First-principles data

Within r2SCAN+rVV10, KSrPmBr6 (P-31c, #163) is found to have an electron effective mass m* of 4.00 m0.

Ca2NAt (R-3m, #166) was studied in r2SCAN, where its electron effective mass m* equals 0.27 m0.

Within r2SCAN, molybdenum trioxide (Pna21, #33) is found to have an electron effective mass m* of 0.73 m0.

KNpO2(CO3) (P63/mmc, #194) was studied in r2SCAN, where its electron effective mass m* equals 45.00 m0.

Within r2SCAN+rVV10, K3YSc2Se6 (C2/m, #12) is found to have an electron effective mass m* of 0.70 m0.

Within r2SCAN, NaSm(SeO3)(SeO4) (P21/c, #14) is found to have an electron effective mass m* of 2.10 m0.

Within r2SCAN+rVV10, C18H36B20Cu2 (P-1) is found to have an electron effective mass m* of 4.80 m0.

TaP2O7 (P21) was studied in r2SCAN, where its electron effective mass m* equals 3.10 m0.